Computed values

Mn₅Se₂S₃ in R-3m by HSE06 => computed E_g 2.33 eV
ZrTi₂N₃I₃ in Pmmn by PBE => net magnetization 0.00 μ_B/atom
Li₃Sc₄Pt₄Si₄ in P-43m by r2SCAN => E_form -1.01 eV/atom
ferroelectric RbH2PO4 in Fdd2 by r2SCAN => net magnetization 0.00 μ_B/atom
Fe₃Cr₈S₁₆ in C2/m by r2SCAN => site magnetic moment (max.) 3.66 μ_B, saturation magnetization 0.25 T, absolute spin polarisation at the Fermi level 100 %, magnetic energy difference ΔE = E_other − E_FM (lowest-energy other order) -82 meV per magnetic atom
hafnium titanate in C2/m by r2SCAN => ρ_calc 6.28 g/cm³, E_compound − E_competing phases 55 meV per atom, crystal binding energy relative to isolated atoms 7.24 eV/atom [lab value: HfTiO4 (Pbcn): density = 7.21 g/cm³]
LaTiN₂ in Pmmn by r2SCAN => atomic volume 14.0 Å3/atom
RhPS in Pmn2₁ by HSE06 => computed E_g 1.24 eV
cesium dititanate in C2/m by HSEsol => atomic volume 17.3 Å3/atom
cobalt trifluoride in I4/mcm by r2SCAN+U => computed smallest direct gap 2.45 eV
Rb₂NbOBr₅ in I4mm by r2SCAN => computed smallest direct gap 1.59 eV
RbPbF3 in R-3 by r2SCAN => E_form -2.70 eV/atom
Cu2Pd3F10 in P21/c by r2SCAN => ρ_calc 5.45 g/cm³, E_compound − E_competing phases 19 meV per atom, crystal binding energy relative to isolated atoms 3.49 eV/atom
β-Ca2SiO4 in P21/c by HSE06 => computed smallest direct gap 6.58 eV, ρ_calc 3.31 g/cm³, E_compound − E_competing phases 34 meV per atom [lab value: density = 3.28 g/cm³ (β, 293 K)]
Sc2Os3Al in P63/mmc by r2SCAN => atomic volume 16.5 Å3/atom
Ti₃Nb₂BSb₃ in P6₃/mcm by r2SCAN => ρ_calc 7.52 g/cm³, crystal binding energy relative to isolated atoms 5.02 eV/atom, Fermi-level density of states 0.74 per eV per atom
Ti₃Sb in Fm-3m by PBE => net magnetization 0.14 μ_B/atom
TiCuAs in Pnma by r2SCAN => atomic volume 14.4 Å3/atom
AgBaLaTe₃ in Cmcm by r2SCAN+rVV10 => net magnetization 0.00 μ_B/atom
chromium(II) phosphate in C2 by r2SCAN+U => site magnetic moment (max.) 3.14 μ_B, saturation magnetization 0.32 T, magnetic energy difference ΔE = E_other − E_FM (lowest-energy other order) -70 meV per magnetic atom
K₂PdClF₃ in P1 by HSE06 => computed smallest direct gap 3.86 eV
CsFeO₂ in I-42d by PBE+U => net magnetization 0.00 μ_B/atom
UFe₂P₂ in I4/mmm, spin polarisation off by r2SCAN => bulk modulus 222 GPa
Y₂Be₂O₅ in C2/c by r2SCAN => ρ_calc 4.99 g/cm³, E_compound − E_competing phases 77 meV per atom, crystal binding energy relative to isolated atoms 6.74 eV/atom
Rb4Cu4Br8Cl3 in Cmmm by r2SCAN+rVV10 => site magnetic moment (max.) 0.25 μ_B, saturation magnetization 0.01 T, absolute spin polarisation at the Fermi level 19 %, magnetic energy difference ΔE = E_other − E_FM (lowest-energy other order) 6 meV per magnetic atom
hexagonal potassium lanthanum fluoride in P-6 by r2SCAN => atomic volume 15.5 Å3/atom
Nb₃Se₂I₄ in Cc by r2SCAN+rVV10 => atomic volume 28.7 Å3/atom
CdGaAlS₄ in I-4 by HSEsol => atomic volume 21.9 Å3/atom
ThP₂ in Pnma by r2SCAN => ρ_calc 7.39 g/cm³, E_compound − E_competing phases 29 meV per atom, crystal binding energy relative to isolated atoms 5.48 eV/atom, Fermi-level density of states 0.11 per eV per atom
RbMnF₆ in P-1 by r2SCAN => computed E_g 0.35 eV
CoGeTe in P2₁/c by PBE => net magnetization 0.00 μ_B/atom
ScVN₂ in R-3m by r2SCAN => site magnetic moment (max.) 1.18 μ_B, saturation magnetization 0.00 T, magnetic energy difference ΔE = E_other − E_FM (lowest-energy other order) -111 meV per magnetic atom